Simulation summary

1. La<sub>2</sub>NP [R-3m, #166]: PET-MAD-S 1.6 (machine-learned potential) polycrystalline shear modulus in the Voigt-Reuss-Hill approximation 47.20 GPa, VRH Young's modulus 121.4 GPa, stiffness matrix element C11 148.2 GPa, stiffness matrix element C12 67.18 GPa, stiffness matrix element C13 69.70 GPa, stiffness matrix element C33 144.1 GPa
2. Mg2Zn5O7 [Cm]: rigid-ion Morse (force field) polycrystalline shear modulus in the Voigt-Reuss-Hill approximation 35.55 GPa, VRH Young's modulus 98.44 GPa
3. K2NiF4-type MgK<sub>2</sub>F<sub>4</sub>: PET-MAD-S 1.6 (machine-learned potential) polycrystalline shear modulus in the Voigt-Reuss-Hill approximation 30.73 GPa, VRH Young's modulus 77.54 GPa, stiffness matrix element C11 110.3 GPa, stiffness matrix element C12 27.04 GPa, stiffness matrix element C13 28.55 GPa, stiffness matrix element C33 99.25 GPa
4. Ir<sub>6</sub>ZrHfB [P4mm, #99]: SevenNet-0 (machine-learned potential) polycrystalline shear modulus in the Voigt-Reuss-Hill approximation 64.65 GPa, VRH Young's modulus 179.4 GPa, stiffness matrix element C11 419.3 GPa, stiffness matrix element C12 172.5 GPa, stiffness matrix element C13 214.1 GPa, stiffness matrix element C33 355.9 GPa